Calculated properties

- tetragonal CrNi6Ga in P4/mmm, No. 123: r2SCAN density 8.97 g/cm³, energy above competing phases 9 meV/atom, cohesive energy 4.41 eV/atom, states at Fermi level 0.91 per eV per atom
- monoclinic Ag7Mg(P2O7)4 in C2, No. 5: r2SCAN bulk modulus 88 GPa